Simulation summary

We ran LDA on CoNiAgCu (Pmm2) and found that its formation energy from the elements is 0.29 eV/atom.
We ran PBEsol on AgInSe2 (R-3m) (+1% uniaxial strain along [11-20]) and found that its density of states within about 0.2 eV of the Fermi energy is 0.369 states/eV per atom, its mean magnitude of the group velocity on the Fermi surface is 4.725 10⁵ m/s, its strain energy is 0.395 meV atom⁻¹ and its uniaxial tensile stress (negative in compression) is 0.693 GPa.
When ZnGaSnBi3 (Imm2) is calculated with LDA, the density of states within about 0.2 eV of the Fermi energy is 0.140 states/eV per atom.
We ran HISS on Y2Cu4As5 (I4/mmm) (+1.6% uniaxial strain along [110]) and found that its density of states within about 0.4 eV of the Fermi energy is 0.234 states/eV per atom.
We ran SCC-DFTB+LJ (tight binding) on C22H12S2 (P2_1) and found that its mh* (harmonic average over directions) is 4.790 m₀.
When NbV5C3 (P31m) is calculated with r2SCAN, the mass per unit volume is 6.229 g cm⁻³, the nearest-neighbor distance averaged over all atoms is 2.019 Å, the a is 5.067 Å, the c-axis length is 4.600 Å and the average V-site bond length (3 nearest neighbors) is 2.034 Å.
We ran Stillinger-Weber (force field) on CdHgZn3Te5 (R3m) and found that its G_Hill is 19.35 GPa, its modulus of elasticity (Hill average) is 51.31 GPa, its elastic stiffness constant C11 is 82.16 GPa, its elastic stiffness constant C12 is 37.93 GPa, its elastic stiffness constant C13 is 32.55 GPa and its elastic stiffness constant C33 is 73.68 GPa.
We ran LDA on Ru3Pt (Imm2) (remark: doubtful: it includes the strain energy of another functional's geometry) and found that its formation energy from the elements is 0.07 eV/atom.
We ran revTPSS on MoWN4 (P-6m2) (+3% biaxial strain in the (11-20) plane) and found that its electron effective mass is 0.47 m₀.
We ran LDA on Ca4AgTiN2 (Amm2) (on the lattice of Ca4AgSnN2) and found that its density of states within about 0.2 eV of the Fermi energy is 0.588 states/eV per atom, its spin polarization around the Fermi energy is 38.72 % and its maximum local spin moment is 2.103 μB.
We ran vdW-DF-cx on CaCuSb (P63/mmc) and found that its density of states within about 0.2 eV of the Fermi energy is 0.081 states/eV per atom.
When YPd4Cu2Si (R-3m) (+0.75% biaxial strain in the (0001) plane) is calculated with WC, the density of states within about 0.2 eV of the Fermi energy is 0.469 states/eV per atom.
When In2AlN2As (P3m1) (+2% biaxial strain in the (0001) plane) is calculated with HSE06, the calculated energy gap is 0.00 eV.
When Zn3SSeTe (Imm2) (+3% uniaxial strain along [010]) is calculated with r2SCAN, the calculated minimum direct band gap is 1.530 eV.
When TaTi2O6 (P-31m) (P-31m order with 33% unlike pairs) is calculated with r2SCAN, the formation energy from the elements is -3.14 eV/atom.
We ran r2SCAN on TaW3Co8 (P-4m2) and found that its average volume per atom is 12.5 A^3/atom.
We ran BKS (force field) on silicon(IV) oxide (SiO2) (Ia-3d) (-1.5% biaxial strain in the (111) plane) and found that its strain energy is 2.475 meV atom⁻¹ and its direction-averaged in-plane stress σip (positive for tension) is -1.376 GPa.
We ran HSE06 on Rb2CuAgHfTe4 (C222) (at 2 GPa) and found that its distance from tellurium to the furthest atom in its first coordination sphere is 2.796 Å and its volume strain εV is -7.933 %.
When Ba3NiO4 (R-3c) (+1% biaxial strain in the (0001) plane, other dimensions held) is calculated with PBEsol, the nearest-neighbor distance averaged over all atoms is 2.271 Å, the shortest O–neighbor distance in the first coordination shell is 1.818 Å and the distance from oxygen to the furthest atom in its first coordination sphere is 2.725 Å.
When AgSeO2F (P2_1/m) is calculated with LDA (remark: doubtful: it includes the strain energy of another functional's geometry), the formation energy from the elements is -0.74 eV/atom.
We ran PET-OMat-S (machine-learned potential) on Ru6Sn5P (Immm) and found that its B0 is 169 GPa.
When Cd5ZnS3Se3 (P3m1) is calculated with AM05, the calculated minimum direct band gap is 0.840 eV.
We ran PBEsol+SOC on FePt2Zn (P4/mmm) and found that its total magnetic moment per atom is 0.85 Bohr magnetons per atom.
When HfZr2S4Se2 (P-3m1) is calculated with r2SCAN+D3(BJ), the formation energy from the elements is -1.78 eV/atom.
We ran DD-PBE0 on lanthanum yttriate (LaYO3) (R-3) (-1.5% biaxial strain in the (11-20) plane) and found that its calculated minimum direct band gap is 6.622 eV.
We ran r2SCAN on Pd5Ag2Cu2Sn3 (Imm2) (+2.4% uniaxial strain along [001]) and found that its distance from silver to the furthest atom in its first coordination sphere is 3.241 Å and its average transverse strain is -0.904 %.
When MoP2 (C2/m) (+2.4% uniaxial strain along [001]) is calculated with HSE06, the average volume per atom is 14.5 A^3/atom.
We ran EAM (force field) on Ti3Co5Al4 (Pmm2) (+1.5% biaxial strain in the (010) plane) (remark: doubtful: it relaxed to a cell whose proportions differ from the given one's by over 8%) and found that its strain energy is 3.353 meV atom⁻¹ and its direction-averaged in-plane stress σip (positive for tension) is 2.302 GPa.
When ilmenite CdSnO3 (R-3) (-2.4% uniaxial strain along [1-100]) is calculated with PET-MAD-S 1.6 (machine-learned potential), the strain energy is 4.150 meV atom⁻¹ and the uniaxial tensile stress (negative in compression) is -4.229 GPa.
When YPS (Y2Si2O7) (P2_1/m) (-2% biaxial strain in the (001) plane) is calculated with r2SCAN (remark: doubtful), the mh* (harmonic average over directions) is 4.447 m₀.
Experiment gives Mg2GeO4 (spinel, Fd-3m) an optical gap of 5.1 eV (film, spectroscopic ellipsometry). When magnesium orthogermanate (Mg2GeO4) (Fd-3m) is calculated with PBE0, the calculated minimum direct band gap is 5.881 eV.
We ran LDA on a sheet of B2NSb (+2.25% biaxial strain in its plane) and found that its strain energy is 10.89 meV atom⁻¹ and its average in-plane stress (tensile positive) is 2.284 N/m.